formula & system & functional & remark & E$_{b}$(solute–V_Mo), neighbouring pair, positive for attraction [eV] & E$_{a}$(vacancy hop) − E$_{a}$(Mo self-hop), from barrier difference minus vacancy binding [eV] \\
\hline
Re atom occupying an Mo site in amorphous MoN & mean value over the sites sampled & r2SCAN & not checked against measurements; a learned potential made the glass; only 1 site gave a value; sites were chosen for an easy hop of the host's atom & 0.28 & -0.09 \\